{"compound": "hexagonal diamond Si", "space_group": "P63/mmc", "system": "substitutional N (N(Si)), under -1.5% of biaxial strain in the (0001) plane, 6.25% N", "method": "GFN1-xTB (tight binding)", "calculated energy gap between occupied and unoccupied states [eV]": 0.000}
{"compound": "AlGa2In3N6", "space_group": "P3m1", "system": "Zn at the In position (Zn(In)) (site 1 of 3), 16.7% Zn", "method": "GGA-PBE", "calculated energy gap between occupied and unoccupied states [eV]": 0.000}
{"compound": "NbP", "space_group": "I41md", "system": "Hf at the Nb position (Hf(Nb)), 1 in 18", "method": "optB88-vdW", "calculated energy gap between occupied and unoccupied states [eV]": 0.000}
{"compound": "PdScSb", "space_group": "Imm2", "system": "neutral Pd vacancy (V(Pd)), under +0.75% of biaxial strain in the (110) plane (on the ordered crystal's own axes), 24-atom cell", "method": "HSEsol", "calculated energy gap between occupied and unoccupied states [eV]": 0.069}
{"compound": "Ga3InS4", "space_group": "P3m1", "system": "neutral Ga vacancy (V(Ga)) (site 1 of 3), 32-atom cell", "method": "HSE", "remark": "doubtful: the k-mesh, or the interpolation on it, may be too coarse", "calculated energy gap between occupied and unoccupied states [eV]": 0.256, "total spin magnetic moment of the cell [μ_B]": 1, "largest on-site spin moment [μ_B]": 0.094}
{"compound": "MoSSe", "space_group": "P-3m1", "system": "neutral Se vacancy, 24-atom cell", "method": "PBE+D3(BJ)", "calculated energy gap between occupied and unoccupied states [eV]": 0.000}
{"compound": "TiSTe", "system": "Cl substituting for S in a sheet, under +3% of biaxial strain in its plane, 1 in 12", "method": "GGA-PBE", "calculated energy gap between occupied and unoccupied states [eV]": 0.000}
{"compound": "IrK4O4", "space_group": "I4/m", "system": "neutral native Ir interstitial (Ir(i)), 36-atom cell", "method": "HSE", "calculated energy gap between occupied and unoccupied states [eV]": 0.870, "total spin magnetic moment of the cell [μ_B]": 9, "largest on-site spin moment [μ_B]": 1.233}
{"compound": "vysotskite (PdS)", "system": "Au at the Pd position (Au(Pd)) (site 3 of 3), 12.5% Au", "method": "GGA-PBEsol", "calculated energy gap between occupied and unoccupied states [eV]": 0.000}
{"compound": "PdHfSi", "space_group": "Pnma", "system": "Sc at the Hf position (Sc(Hf)), 12.5% Sc", "method": "GGA-PBEsol", "calculated energy gap between occupied and unoccupied states [eV]": 0.000}
{"compound": "In3P2Sb", "space_group": "P3m1", "system": "S at the Sb position (S(Sb)), under +2% of biaxial strain in the (0001) plane ({111} on the underlying cubic axes), 1 in 4", "method": "GGA-PBEsol", "calculated energy gap between occupied and unoccupied states [eV]": 0.000}
{"compound": "GaInPAs", "space_group": "R3m", "system": "Ge at the In position (Ge(In)), 1 in 7", "method": "LDA", "calculated energy gap between occupied and unoccupied states [eV]": 0.000}
{"compound": "FeNaO2", "space_group": "C2/m", "system": "Ni at the Fe position (Ni(Fe)), 1 in 8", "method": "GGA-PBEsol", "remark": "doubtful: the moment doesn't fit the electron count, so bands are partly filled on this k-mesh", "calculated energy gap between occupied and unoccupied states [eV]": 0.000}
{"compound": "SnGe3Si8", "space_group": "P3m1", "system": "neutral Si vacancy (site 5 of 8), 36-atom cell", "method": "GGA-PBEsol", "calculated energy gap between occupied and unoccupied states [eV]": 0.000}
{"compound": "Ge4Si", "space_group": "I-4m2", "system": "Mn at the Si position (Mn(Si)), 1 in 6", "method": "LDA", "calculated energy gap between occupied and unoccupied states [eV]": 0.000}
{"compound": "Al3In3P2Sb4", "space_group": "P3m1", "system": "Se at the P position (Se(P)) (next to 4 In), 1 in 6", "method": "GGA-PBE", "calculated energy gap between occupied and unoccupied states [eV]": 0.000}
{"compound": "ZnTe", "space_group": "P6222", "system": "Bi at the Te position (Bi(Te)), 16.7% Bi", "method": "GGA-PBEsol", "calculated energy gap between occupied and unoccupied states [eV]": 0.000}
{"compound": "SiGe3", "space_group": "P3m1", "method": "GFN1-xTB (tight binding)", "calculated energy gap between occupied and unoccupied states [eV]": 0.094}
{"compound": "SnSi2Ge3", "space_group": "Imm2", "system": "neutral Ge vacancy (V(Ge)) (next to 2 Ge and 2 Si), 30-atom cell", "method": "r²SCAN", "calculated energy gap between occupied and unoccupied states [eV]": 0.000}
{"compound": "TaMo3S5Se3", "space_group": "P3m1", "system": "In substituting for Mo (next to 6 S), 11.1% In", "method": "HSE", "calculated energy gap between occupied and unoccupied states [eV]": 0.000, "largest on-site spin moment [μ_B]": 0.338}
{"compound": "GeSb2Se4", "space_group": "R3m", "system": "In at the Ge position (In(Ge)), 1 in 4", "method": "r²SCAN", "calculated energy gap between occupied and unoccupied states [eV]": 0.000}
{"compound": "SnSi3", "space_group": "P-4m2", "system": "Bi at the Sn position (Bi(Sn)), 25% Bi", "method": "WC", "calculated energy gap between occupied and unoccupied states [eV]": 0.000}
{"compound": "Sn5GeSi10", "space_group": "P2", "system": "Ga at the Sn position (Ga(Sn)) (site 2 of 4), 1 in 10", "method": "SCAN", "calculated energy gap between occupied and unoccupied states [eV]": 0.000}
{"compound": "chalcopyrite MgSiN2", "system": "neutral Si vacancy (V(Si)), 32-atom cell", "method": "PBE0", "calculated energy gap between occupied and unoccupied states [eV]": 2.534, "total spin magnetic moment of the cell [μ_B]": 4, "largest on-site spin moment [μ_B]": 0.576}